{"formula": "Al2Si2O7", "sg": "C2/m, #12", "case": "Ti(Al) defect, under the most favorable growth conditions for the defect", "xc": "r2SCAN with HSE06 band edges", "remark": "The perfect crystal gains by a distortion that a defect or a carrier set off in another calculation, so it is probably unstable at 0 K, and these numbers are for the undistorted form; Its formation energy is below zero at every Fermi level, so either the crystal takes up this defect in bulk, or a competing phase that would limit it isn't listed", "formation energy E_f of the defect with charge 0 for a Fermi level at the top of the valence band [eV]": -0.78}
{"formula": "MnYSrS4", "sg": "P-1, #2", "xc": "r²SCAN", "net spin moment [μB per atom]": 0.00}
{"formula": "Y2MoO12Se3", "sg": "P-1, #2", "case": "Y(i) defect, under the most favorable growth conditions for the defect", "xc": "r2SCAN with HSE06 band edges", "formation energy E_f of the defect with charge +2 for a Fermi level at the top of the valence band [eV]": 0.54}
{"formula": "TiF2", "sg": "Pc, #7", "xc": "r2SCAN+U+rVV10", "theoretical smallest direct band-gap energy Eg,dir [eV]": 1.20}
{"formula": "AlSb", "xc": "revTPSS", "cell parameter a [Å]": 6.174, "lab value": "a = 6.14 Å (300 K)"}
{"formula": "CeKB12", "sg": "Fm-3m, #225", "xc": "r²SCAN", "degree of spin polarisation at the Fermi energy [%]": 79}
{"formula": "CsRbAu2O2", "sg": "Amm2", "xc": "r2SCAN+rVV10 shifted to the HSE06 gap", "energy at which direct absorption first reaches 10 per micrometre [eV]": 3.45}
{"formula": "G-phase Al12Mn", "xc": "r²SCAN", "paramagnetic Curie–Weiss temperature [K]": -564, "bandwidth of spin-wave excitations [meV]": 312, "spin-wave velocity along the fastest direction [km/s]": 170}
{"formula": "ScFe4Ge2", "sg": "P42/mnm", "xc": "r2SCAN + SOC", "magnetocrystalline anisotropy constant [MJ/m³]": -0.13, "magnetic anisotropy energy (MAE) [meV per magnetic atom]": -0.021}
{"formula": "HfGeTe", "sg": "P4/nmm, #129", "case": "hole transport", "xc": "HSE06 + SOC", "Seebeck coefficient (1e+18 cm⁻³ doping, 300 K) [μV K⁻¹]": -2, "Seebeck coefficient (1e+19 cm⁻³ doping, 300 K) [μV K⁻¹]": -2, "Seebeck coefficient (1e+21 cm⁻³ doping, 300 K) [μV K⁻¹]": -7}
{"formula": "CaTe2O5", "sg": "P21/c, #14", "case": "C(O) defect, 4e site, x = 0.48, y = 0.61, z = 0.09, in the growth limit that most favours the defect", "xc": "r2SCAN with HSE06 band edges", "remark": "further charges may be stable", "formation energy E_f of the defect with charge +3 for a Fermi level at the top of the valence band [eV]": -1.27, "formation energy E_f of the defect with charge +2 for a Fermi level at the top of the valence band [eV]": 0.18}
{"formula": "Hg2La", "sg": "P6/mmm, #191", "xc": "r²SCAN", "Hg NQCC (absolute value) [MHz]": 289, "highest NQR transition frequency for Hg [MHz]": 145}